formula; system; theory; remark; result
thermal ALD of CuAl2 on Al-terminated θ-CuAl2(001) from Cu(hfac)2, then Al(C2H5)3; doses: 10 Pa for 2 s then 100 Pa for 10 s, with 5 s purges, hfac: hexafluoroacetylacetonate; a mean-field microkinetic model on r²SCAN+rVV10//rev-vdW-DF2 (worse than guessing on published processes); "this model missed its lab check; the precursor already loosens a ligand as it lands; the model has no sink for the precursor's carbon, so any that stays limits growth; saturation is unsure, as dense layers rebuild the surface; no growth of CuAl2, with solid C favoured; that may be false, as this functional puts deposition too far uphill"; "net Al growth per cycle (300 °C) 0.00 atoms/nm²; net Cu growth per cycle (300 °C) 0.00 atoms/nm²"
thermal ALD of Ni2Al3 from Ni(EtCp)2 first and Al(CH3)3 second, on an Al-terminated Ni2Al3(10-11) surface; doses: 10 Pa for 2 s then 100 Pa for 10 s, with 5 s purges; a mean-field microkinetic model on rev-vdW-DF2 (worse than guessing on published processes); "this model missed its lab check; the model has no sink for the precursor's carbon, so any that stays limits growth; saturation is unsure, as dense layers rebuild the surface; no growth of Ni2Al3, with solid C favoured; that may be false, as this functional puts deposition too far uphill; the amount may depend on the film's assumed reach"; "net Al growth per cycle (100 °C) 0.00 atoms/nm²; net Ni growth per cycle (100 °C) 0.00 atoms/nm²"
thermally activated (plasma-free) ALD of NiAl on NiAl(100) with Al termination, half-cycles in the order NiCl2, Al(CH3)3; doses: 10 Pa for 2 s then 100 Pa for 10 s, with 5 s purges; a mean-field microkinetic model on optB88-vdW//rev-vdW-DF2 (worse than guessing on published processes); "this model missed its lab check; growth may be false or begin too cold, as the functionals may put it too far downhill; growth from the precursor alone may be false; saturation is unsure, as dense layers rebuild the surface; unlimited, CVD-like growth from an endless supply of gas, off the film's composition, with solid C favoured; not yet steady"; "net Al growth per cycle (400 °C) 0.17 atoms/nm²; net Ni growth per cycle (400 °C) 0.27 atoms/nm²"
thermal ALD of ZrAl3 on Al-terminated D023 ZrAl3(110) by sequential exposure to ZrF4, Al(CH3)3 and H2; doses: 10 Pa for 2 s then 100 Pa for 10 s then 100 Pa for 10 s, with 5 s purges; a mean-field microkinetic model on optB88-vdW//rev-vdW-DF2 (worse than guessing on published processes); "this model missed its lab check; saturation is unsure, as dense layers rebuild the surface; no growth of ZrAl3, with solid ZrH2 favoured; that may be false, as this functional puts deposition too far uphill; not yet steady"; "net Al growth per cycle (100 °C) -0.020 atoms/nm²; net Zr growth per cycle (100 °C) 0.00 atoms/nm²"